{"compound": "AlTiN2", "space_group": "R-3m", "method": "r²SCAN", "ΔE_f [eV/atom]": -1.57}
{"compound": "LaAuO₂", "space_group": "P6₃/mmc", "method": "r²SCAN", "ΔE_f [eV/atom]": -2.38}
{"compound": "Tm₅Ir₄Si₁₀", "space_group": "P4/mbm", "method": "r²SCAN", "ΔE_f [eV/atom]": -0.96}
{"compound": "Pb₁₆Zn₄Ti₃GeNb₈O₄₈", "space_group": "Cm", "method": "r²SCAN", "ΔE_f [eV/atom]": -2.15}
{"compound": "LaBi3Te6", "space_group": "R3m", "method": "r²SCAN", "ΔE_f [eV/atom]": -0.63}
{"compound": "Rb₂PbO₂", "space_group": "P1̄", "method": "r²SCAN+rVV10", "ΔE_f [eV/atom]": -1.41}
{"compound": "AlC₃NS₂Cl₅", "space_group": "P1̄", "method": "r²SCAN+rVV10", "ΔE_f [eV/atom]": -0.62}
{"compound": "α-beryllium sulfate", "measured": "formation enthalpy = -287 kcal/mol, or -2.074 eV/atom (α, 298 K)", "method": "r²SCAN", "ΔE_f [eV/atom]": -1.98}
{"compound": "Ag₂NiAlF₇ weberite", "method": "r²SCAN+U", "ΔE_f [eV/atom]": -2.49}
{"compound": "Y₂AgZn₁₆", "space_group": "R3m", "method": "r²SCAN", "ΔE_f [eV/atom]": -0.28}
{"compound": "AgHg₂InS₄", "space_group": "I4̄2m", "method": "r²SCAN+rVV10", "ΔE_f [eV/atom]": -0.38}
{"compound": "P4S5", "space_group": "P21", "measured": "formation enthalpy = -72.8 kcal/mol (298 K)", "method": "r²SCAN", "ΔE_f [eV/atom]": -0.20}
{"compound": "MgGeAs₂ (magnesium germanium arsenide)", "space_group": "I4̄2d", "method": "r²SCAN", "ΔE_f [eV/atom]": -0.36}
{"compound": "Sc₂CoCuSn₂", "space_group": "Pmc2₁", "method": "r²SCAN", "ΔE_f [eV/atom]": -0.47}
{"compound": "YAg₄Ir₃(SO₄)₈", "space_group": "C2/m", "method": "HSE", "ΔE_f [eV/atom]": -1.25}
{"compound": "ZrVO₄", "space_group": "P2/c", "method": "r²SCAN", "ΔE_f [eV/atom]": -3.17}